First-principles data

According to r2SCAN on an unrelaxed geometry taken from a crystal, gaseous Ti(C5H4Me)2Cl2 (from the crystal with space group Pnma, 4 formula units per primitive cell, hypothetical packing copied from the Hf analogue) has an energy of the S = 1 state relative to the S = 0 state of 188 kJ/mol.
At the r2SCAN on an unrelaxed geometry taken from a crystal level, gaseous Ni(C7H14NS2)2 (C7H14NS2 has SMILES CCCN(CCC)C(=S)[S-]) (from the crystal with space group P-1, 2 formula units per primitive cell, an ordered model of a disordered crystal) shows an energy of the S = 1 state relative to the S = 0 state of 98 kJ/mol.
According to r2SCAN on an unrelaxed geometry taken from a crystal, gaseous Ti(C5H4tBu)2Cl2 (from the crystal with space group P21, 2 formula units per primitive cell) has an energy of the S = 1 state relative to the S = 0 state of 215 kJ/mol.
According to r2SCAN on an unrelaxed geometry taken from a crystal, gaseous Ni(C4H10O2PS2)2 (C4H10O2PS2 has SMILES CCOP(=S)([S-])OCC) (from the crystal with space group P21/c, 2 formula units per primitive cell) has an energy of the S = 1 state relative to the S = 0 state of 84 kJ/mol.
According to r2SCAN on an unrelaxed geometry taken from a crystal, gaseous Y(C5Me5)2(C6H8N) (C6H8N has SMILES Cc1ccc(C)[n-]1) (from the crystal with space group P21/c, 4 formula units per primitive cell) has an energy of the S = 1 state relative to the S = 0 state of 264 kJ/mol.
According to r2SCAN on an unrelaxed geometry taken from a crystal, gaseous Ru3(CO)10(NO)2 (from the crystal with space group P21/c, 4 formula units per primitive cell) has an energy of the S = 1 state relative to the S = 0 state of 91 kJ/mol and an energy of the S = 3 state relative to the S = 0 state of 534 kJ/mol.
At the r2SCAN on an unrelaxed geometry taken from a crystal level, gaseous W(C5H4tBu)2O (from the crystal with space group C2/c, 2 formula units per primitive cell, hypothetical packing copied from the Mo analogue) shows an energy of the S = 1 state relative to the S = 0 state of 154 kJ/mol.
According to r2SCAN on an unrelaxed geometry taken from a crystal, gaseous Pt(C8H8F6NO2)2 (C8H8F6NO2 has SMILES COCCN=C(C=C([O-])C(F)(F)F)C(F)(F)F) (from the crystal with space group P-1, 2 formula units per primitive cell, hypothetical packing copied from the Pd analogue, an ordered model of a disordered crystal) has an energy of the S = 1 state relative to the S = 0 state of 206 kJ/mol.
According to r2SCAN on an unrelaxed geometry taken from a crystal, gaseous Zr(C14H24N)(C7H7) (C14H24N has SMILES Cc1c(C(C)(C)C)[n-]c(C(C)(C)C)c1C, C7H7 has SMILES C1=CC=C[CH-]C=C1) (from the crystal with space group P212121, 4 formula units per primitive cell) has an energy of the S = 1 state relative to the S = 0 state of 193 kJ/mol.
At the r2SCAN on an unrelaxed geometry taken from a crystal level, gaseous Ti(C10H21N3)(C5H5)2 (C10H21N3 has SMILES CC(C)N=C([N-]C(C)C)[N-]C(C)C) (from the crystal with space group P21/c, 4 formula units per primitive cell) (remark: the crystal's bond lengths may be wrong, to judge by measurements) shows an energy of the S = 1 state relative to the S = 0 state of 1.0 kJ/mol.
At the r2SCAN on an unrelaxed geometry taken from a crystal level, gaseous Ti(C12H23P)2Cl4 (C12H23P has SMILES C1CCC(PC2CCCCC2)CC1) (from the crystal with space group P21/c, 2 formula units per primitive cell) shows an energy of the S = 1 state relative to the S = 0 state of 217 kJ/mol.
According to r2SCAN on an unrelaxed geometry taken from a crystal, gaseous Zr(C17H29)(C7H7) (C17H29 has SMILES CC(C)c1c[c-](C(C)C)c(C(C)C)c1C(C)C, C7H7 has SMILES C1=CC=C[CH-]C=C1) (from the crystal with space group P21/c, 4 formula units per primitive cell) has an energy of the S = 1 state relative to the S = 0 state of 180 kJ/mol.
At the r2SCAN on an unrelaxed geometry taken from a crystal level, gaseous Ti(C4H12AsClN2)(NMe2)Cl3 (C4H12AsClN2 has SMILES CN(C)[As](Cl)N(C)C) (from the crystal with space group P21/c, 4 formula units per primitive cell) shows an energy of the S = 1 state relative to the S = 0 state of 205 kJ/mol.